According to DFT (r2SCAN), Si6CSn4Ge in P1, triclinic has a formation energy of 0.27 eV per atom. According to DFT (r2SCAN), Be2Mg2SeTe3 in R3m has a formation energy of -0.81 eV per atom. According to MACE-MPA-0 (machine-learned potential), CsPbInCl6 in P312, trigonal has a formation energy of -1.50 eV per atom. At the DFT-PBEsol level, TiCrSi4C6 in Pmm2, orthorhombic shows a formation energy of -0.05 eV per atom. At the vdW-DF-cx level, HfZrTa2Si2 in I4mm (remark: doubtful: it includes the strain energy of another functional's geometry) shows a formation energy of -0.71 eV per atom. At the DFT-PBEsol level, MgCdHg2S4 in Cm, monoclinic shows a formation energy of -0.61 eV per atom. At the hybrid DFT (HSE06) level, Ba2AsI in R3m, rhombohedral (remark: doubtful: it includes the strain energy of another functional's geometry) shows a formation energy of -1.69 eV per atom. At the r2SCAN+rVV10 level, CaMg2Au2 in I4/mmm, tetragonal shows a formation energy of -0.63 eV per atom. According to DFT-PBEsol, GaAl5P3As3 in Pmm2, orthorhombic has a formation energy of -0.48 eV per atom. According to vdW-DF-cx, In2S2Te in Cc, monoclinic has a formation energy of -0.46 eV per atom. According to PET-OMAD-S (machine-learned potential), Cu2MgSiS4 in I-42m, tetragonal has a formation energy of -0.75 eV per atom. At the OFR2 level, Al8Cu3Ir in P422, tetragonal shows a formation energy of -0.28 eV per atom. According to PET-OMat-S (machine-learned potential), VRh3 in Pm-3m, cubic has a formation energy of -0.38 eV per atom. According to hybrid DFT (HSE06), Mg2CuGa3 in Pmm2, orthorhombic has a formation energy of -0.14 eV per atom. At the MS1 level, AuCu in I4_1/amd, tetragonal (remark: doubtful: it includes the strain energy of another functional's geometry) shows a formation energy of -0.07 eV per atom. Measurements on AuCu (phase not stated) find a formation enthalpy of -4.46 kcal/mol, or -0.0967 eV/atom (298.15 K). According to hybrid DFT (HSE06), Ti3Ir in Cmcm, orthorhombic has a formation energy of -0.65 eV per atom. According to DFT (r2SCAN), Zn4Se2STe in I-42m, tetragonal has a formation energy of -0.79 eV per atom. According to hybrid DFT (HSE06), CuHg2GaS4 in I-42m, tetragonal has a formation energy of -0.48 eV per atom. At the DFT (LDA) level, KLiBe2As2 in P-3m1, trigonal (remark: doubtful: it includes the strain energy of another functional's geometry) shows a formation energy of -0.44 eV per atom. At the rVV10 level, AlGaNP in P1, triclinic shows a formation energy of -0.50 eV per atom. According to DFT (LDA), Ba2AuCu2 in R-3m (remark: doubtful: it includes the strain energy of another functional's geometry) has a formation energy of -0.13 eV per atom. At the DFT-PBEsol level, GaAl2P2N in Imm2, orthorhombic shows a formation energy of -0.50 eV per atom. According to PET-MAD-S 1.6+D3(BJ) (machine-learned potential), Fr2Cs3RbH6 in Cm, monoclinic has a formation energy of -0.23 eV per atom. According to MACE-MPA-0+D3(BJ) (machine-learned potential), CaZnTa2N2O4 in I-42m, tetragonal has a formation energy of -2.04 eV per atom.